YMg4S5 [I4/mmm]; r²SCAN; wavelength (dip in reflectance) 650 nm; reflectance (dip in reflectance) 7 %
LaNi3PdB [P6/mmm, No. 191]; r²SCAN; wavelength (dip in reflectance) 700 nm; reflectance (dip in reflectance) 51 %
LuOs2 [P63/mmc]; r²SCAN; wavelength (dip in reflectance) 470 nm; reflectance (dip in reflectance) 55 %
Fe7PtN2 [Fm-3m, No. 225]; r²SCAN; wavelength (dip in reflectance) 410 nm; reflectance (dip in reflectance) 44 %
ordered Ba0.5Ca0.5Si [Pmc21, No. 26]; r²SCAN; wavelength (dip in reflectance) 520 nm; reflectance (dip in reflectance) 34 %
Ta6W [C2/m, No. 12]; r²SCAN; wavelength (dip in reflectance) 540 nm; reflectance (dip in reflectance) 43 %
anti-CdI2-type dititanium monoxide; r²SCAN; wavelength (dip in reflectance) 400 nm; reflectance (dip in reflectance) 43 %
TaAgZn2 [P4/mmm, No. 123]; r²SCAN; wavelength (dip in reflectance) 420 nm; reflectance (dip in reflectance) 42 %
Sc5SiS4 [I4/m]; r²SCAN; wavelength (dip in reflectance) 710 nm; reflectance (dip in reflectance) 20 %
PtSc6Se3S2 [C2/m, No. 12]; r²SCAN; wavelength (dip in reflectance) 400 nm; reflectance (dip in reflectance) 16 %
La2NiAg3 [Pmm2]; r²SCAN; wavelength (dip in reflectance) 560 nm; reflectance (dip in reflectance) 51 %
LaYZnAl [F-43m, No. 216]; r²SCAN; wavelength (dip in reflectance) 620 nm; reflectance (dip in reflectance) 54 %